First-principles data

## Sc6Rh5Pt (Cmmm)
r2SCAN results
interband ε2 (3 eV): 6.0
interband ε2 (5 eV): 13

## Y3Pt3Al (Cmcm)
r2SCAN results
states at the Fermi level: 0.50 per eV per atom

## CmTe2O5Br (I4/mmm, tetragonal)
r2SCAN+rVV10 results
energy above hull: 0.0 meV/atom
cohesive energy: 4.59 eV/atom
density: 8.17 g/cm³
net moment: 0.00 μB per formula unit
formation energy with spin-orbit coupling: -1.803 eV/atom

## RbHg2UI6 (R-3, rhombohedral)
r2SCAN+U results
energy above hull: 178 meV/atom
density: 5.17 g/cm³

## ZrGeSe3S (Cmc2_1, orthorhombic)
r2SCAN+rVV10 results
mean Bader charge (Zr): 1.93 e
mean Bader charge (Ge): 0.59 e
mean Bader charge (Se): -0.62 e
mean Bader charge (S): -0.66 e

## ScRuAl (Imma, orthorhombic)
r2SCAN results
volume: 16.6 Å³/atom

## Sc2Mg3In (Fmmm)
r2SCAN results
states at the Fermi level: 0.69 per eV per atom

## CrWO4 (Cmmm, orthorhombic)
r2SCAN+U results
mean Bader basin volume (Cr): 7.8 Å³
mean Bader basin volume (W): 9.7 Å³
mean Bader basin volume (O): 11.7 Å³

## Sc6MnAl2 (P-62m, hexagonal)
r2SCAN results
interband ε2 (3 eV): 10
interband ε2 (5 eV): 5.1

## Ti2PdIn (P4/mmm, tetragonal)
r2SCAN results
field gradient Vzz (Ti): 1.47 ×10²¹ V/m²
field gradient's asymmetry (Ti): 0.00
quadrupole coupling size (Ti): 8.79 MHz
highest NQR line (Ti): 1.88 MHz
field gradient Vzz (Pd): -6.01 ×10²¹ V/m²
field gradient's asymmetry (Pd): 0.00

## PdSnTe (P2_13, cubic)
r2SCAN results
volume: 23.6 Å³/atom

## TaPtSi (Pnma)
r2SCAN results
absorption of a small sphere in water (400 to 700 nm): 12 μm²/μm³
absorption of a small sphere in water (700 to 1350 nm): 4.6 μm²/μm³

## FeCuSn4 (I4/mcm, tetragonal)
r2SCAN results
largest spin moment within a sphere: 2.37 μB

## CrNbTe4 (P2/m, monoclinic)
r2SCAN+rVV10 results
quadrupole coupling size (Nb): 51.0 MHz
highest NQR line (Nb): 8.43 MHz

## Ca2Ni4InGe3 (P-4m2, tetragonal)
r2SCAN results
field gradient Vzz (Ca): 0.96 ×10²¹ V/m²
field gradient's asymmetry (Ca): 0.52
quadrupole coupling size (Ca): 0.951 MHz
highest NQR line (Ca): 0.198 MHz
field gradient Vzz (In): -8.13 ×10²¹ V/m²
field gradient's asymmetry (In): 0.00

## C5H4ClNO2 (P21/c)
HSE06 results
calculated band gap: 3.03 eV

## Cu4TiTe4 (I-42m)
r2SCAN results
hole mass (in the ab plane): 1.1 m_e
hole mass (along c): 1.9 m_e

## Nb3SI3Br3Cl (P3m1, trigonal)
r2SCAN+rVV10 results
electrons per atom (filled shells, Br 4p): 5.2
band centre from the valence band top (filled shells, Br 4p): -3.91 eV
electrons per atom (filled shells, Cl 3p): 5.5
band centre from the valence band top (filled shells, Cl 3p): -3.75 eV

## GeTeSe (P1, triclinic)
r2SCAN+rVV10 results
elastic constant (C24): -3.3 GPa
elastic constant (C25): -2.5 GPa
elastic constant (C26): -0.3 GPa
elastic constant (C34): 2.9 GPa
elastic constant (C35): -2.4 GPa
elastic constant (C36): 1.1 GPa

## GeNbS3 (Pnma, orthorhombic)
r2SCAN+rVV10 results
resistivity times mean free path along worst axis: 278 ×10⁻¹⁶ Ω m²

## Rb2CuBr5 (I4mm, tetragonal)
r2SCAN+rVV10 shifted to the HSE06 gap results
refractive index at 589 nm (across c): 1.00
refractive index at 589 nm (along c): 1.54

## Cs3La2NpS6 (C2/m, monoclinic)
r2SCAN+rVV10 results
electrons per atom (filled shells, Cs 5p): 6.0
band centre from the valence band top (filled shells, Cs 5p): -9.20 eV
electrons per atom (filled shells, La 5d): 1.7
electrons per atom (filled shells, La 4f): 0.2
band centre from the valence band top (filled shells, La 4f): -2.11 eV
electrons per atom (filled shells, Np 6d): 1.9

## VFeAs2 (Pmc2_1, orthorhombic)
r2SCAN results
magnetic moment: 0.00 μB/atom

## Sr8Rh3Ag2 (Cmmm, orthorhombic)
r2SCAN results
interband ε2 (3 eV): 3.7
interband ε2 (5 eV): 4.0

## Pd2PtZn8 (C2/m)
r2SCAN results
plasma frequency: 6.78 eV
rms Fermi velocity: 9.74 ×10⁵ m/s
resistivity times mean free path: 10.9 ×10⁻¹⁶ Ω m²
lowest plasma frequency: 6.00 eV
highest plasma frequency: 7.82 eV
resistivity times mean free path along best axis: 8.49 ×10⁻¹⁶ Ω m²

## TaNiPt2 (I4/mmm, tetragonal)
r2SCAN results
volume: 14.5 Å³/atom

## La2Te4SO14 (P-1, triclinic)
r2SCAN results
electron mass (at 9° from the normal to the ac plane): 1.3 m_e
electron mass (at 19° from a): 2.3 m_e
electron mass (at 18° from the normal to the ab plane): 3.5 m_e

## U2Ti3Si4 (P2_1/c, monoclinic)
r2SCAN results
magnetisation: 0.035 T
spin polarisation at Fermi level: 1 %

## TaRh6Zn5 (Cmmm)
r2SCAN results
calculated band gap: 0.00 eV

## LaNi9Ge2 (I4_1/amd, tetragonal)
r2SCAN results
interband ε2 (3 eV): 9.4
interband ε2 (5 eV): 7.0

## Hf3Sn (P6_3/mmc, hexagonal)
r2SCAN results
permittivity at 633 nm (ε1): -1.8
permittivity at 633 nm (ε2): 19

## KLuO2 (R-3m, rhombohedral)
r2SCAN results
electrons per atom (filled shells, K 3p): 6.0
band centre from the valence band top (filled shells, K 3p): -12.65 eV
electrons per atom (filled shells, Lu 5d): 1.2
band centre from the valence band top (filled shells, Lu 5d): -2.22 eV
electrons per atom (filled shells, Lu 4f): 14
band centre from the valence band top (filled shells, Lu 4f): -1.72 eV